First-principles data

Crystal & Case & Theory & Remark & Energy of the initial state relative to the neutral passivated site alone and a hole at the valence edge of amorphous Si3N4 [eV] \\
\hline
Si dangling bond (backed by two N and one O) near the interface of SiO2 on Si3N4 & 0.7 Å into the amorphous Si3N4 from interface 2, total charge +1, reaction: Si-H → bare Si + H on a nearby anion & HISS & one path at one site in one model; the reactants have a lower arrangement; not checked against measurements & -0.34 \\